Y3HfGa12 in P4/mmm was studied in DFT (r2SCAN), where its density equals 7.18 g/cm³, its energy relative to the most stable decomposition products equals 48 meV/atom, its energy of cohesion equals 3.80 eV per atom and its density of states at the Fermi energy equals 0.36 per eV per atom.
A H_i center in wurtz-stannite Cu2MgSiSe4 was studied in r2SCAN+rVV10, against HSE06's band edges, where its distance of the deepest charge transition level from the closer band edge equals 0.79 eV, its donor level below the CBM equals 1.35 eV, its acceptor ionisation energy (E_A − E_V) equals 0.79 eV and its E_f(H_i⁺, E_F = E_VBM) equals 1.11 eV.
Within DFT (r2SCAN), the (111) surface plane of L12 MnZn3 is found to have a r2SCAN molecular adsorption energy of H2O of -0.37 eV.
protoenstatite (MgSiO3) was studied in DFT (r2SCAN), where its shear modulus of elasticity equals 70 GPa and its E equals 174 GPa. Experiment gives MgSiO3 (Pbcn) a shear modulus of 63 GPa (protoenstatite, 298 K, isotropic average). Experiment gives MgSiO3 (phase not stated) a Young's modulus of 90 GPa (ceramic).
ZnBeO2 in I-42d was studied in r2SCAN+rVV10, where its calculated lowest direct bandgap equals 3.35 eV.
Within DFT (r2SCAN), the (10-10) surface plane of NiAuSn2 in P-3m1 (without spin polarization) is found to have a surface energy per unit area of 0.9 J m⁻².
Within DFT (r2SCAN), Y15Bi16NiO48 in P1 is found to have a calculated energy gap of 0.5 eV.
Within DFT (r2SCAN), CsEr6CI12 in R-3 (remark: 4f moments left out) is found to have a site magnetic moment (max.) of 0.19 μB, a μ_0M_s of 0.00 T and a FM stabilisation energy against the most favourable competing order of -6 meV per magnetic atom.
Within hybrid DFT (HSE06), K3BiSe3 in P213 is found to have a calculated energy gap of 2.9 eV.
Ba2Bi2O5 in P21/c was studied in r2SCAN+rVV10, where its self-trapped hole level depth equals 1.02 eV and its hole self-trapping energy equals 0.304 eV.
Within DFT (r2SCAN), the (010) surface plane of CsLaMnSe3 in Cmcm is found to have a hydrogen adsorption energy calculated with the r²SCAN functional of 0.75 eV, a nitrogen adsorption energy calculated with the r²SCAN functional of 2.49 eV and an E_ads(H) − E_ads(N) (r2SCAN) of -1.74 eV.
Within r2SCAN+rVV10, the (11-2) surface plane of CuMgInTe3 in Cm is found to have a surface energy per unit area of 0.5 J m⁻².
Li5Hg2Sn in I4/mmm was studied in r2SCAN+rVV10, where its bulk modulus K equals 35 GPa.
Within DFT (r2SCAN), RbPbAsO4 in P21/m is found to have a magnetic moment of 0.0 μB/atom.
La28IrPd11 in Cm was studied in DFT (r2SCAN), where its volume per atom equals 31 A^3/atom.
Within DFT (r2SCAN), a neutral Rh vacancy in CaRh3Si2 in P6/mmm (Rh-rich) is found to have a formation energy of 2.1 eV.
Tb3WO6(BO3) in P63 was studied in DFT (r2SCAN) (remark: 4f moments left out), where its magnetic moment equals 0.0 μB/atom.
Within the study of doping limits (r2SCAN, against HSE06's band edges), Sr4Cu2O7 in P21/c is found to have a p-type dopability limit above the valence band edge of 0.84 eV and an E_C − E_F at the n-type doping limit of -0.72 eV.
The (310) surface plane of Co3AlSi5 in C2/c (without spin polarization) was studied in DFT (r2SCAN), where its surface energy per unit area equals 1.6 J m⁻².
Within the study of a defect in HSE06 (with r2SCAN's lattice and size correction), a Ge_In center in InSbSe3 in Pnma is found to have a HSE06 donor charge transition level below the conduction band minimum of 0.49 eV, a HSE06 defect acceptor level above the VBM of 1.24 eV and a HSE06 energy separation between the deepest defect level and the nearest band edge of 0.49 eV.
NbNi2Se3 in P21/m was studied in DFT (PBEsol), where its calculated energy gap equals 0.0 eV.
Ho2SiI2 in R-3m was studied in r2SCAN+rVV10, where its density equals 6.43 g/cm³ and its energy relative to the most stable decomposition products equals -28 meV/atom.
Within hybrid DFT (HSE06), CaBiMgTaO6 in Pc is found to have a magnetic moment of 0.0 μB/atom.
Within DFT (r2SCAN), the (110) surface plane of MnCo7 in Fm-3m is found to have a surface energy per unit area of 2.6 J m⁻².
The (0001) surface plane of Zr4SiC2 in P63/mmc was studied in RPBE (remark: on (0001), next to Zr), where its DFT-RPBE NH3 dissociation barrier relative to the adsorbed molecule equals 0.46 eV, its RPBE transition-state energy for NH3 dissociation equals -0.171 eV and its RPBE dissociative adsorption energy of NH3 (adjacent fragments) equals -2.71 eV.
Within DFT (r2SCAN), Ho3ZrN4 in Cmmm (remark: 4f moments left out) is found to have a magnetic moment of 0.0 μB/atom.
The (131) surface plane of Sr2Cu3O5 in Cmmm was studied in DFT (r2SCAN) (remark: may be polar), where its surface energy per unit area equals 1.1 J m⁻².
The (211) surface plane of IrO2 in Pa-3 was studied in DFT (r2SCAN), where its surface energy per unit area equals 2.1 J m⁻².
Within DFT (r2SCAN), Sc4Tc6Si8P in P1 (without spin polarization) is found to have a volume per atom of 15 A^3/atom.
TiW2Re in Immm was studied in DFT (r2SCAN), where its magnetic moment equals 0.0 μB/atom.
Within DFT (r2SCAN), Ge at infinite dilution in ordered Zr2Ge0.125Si0.875 in I422 is found to have a solution energy E_sol of the solute of -2.41 eV, a dopant ΔH_sol at saturation of 0.01 eV, a volume change per dopant atom of 1.8 Å^3 and a solute-vacancy binding energy of 0.10 eV.
TiNbC in P3m1 was studied in DFT (r2SCAN), where its volume per atom equals 14 A^3/atom.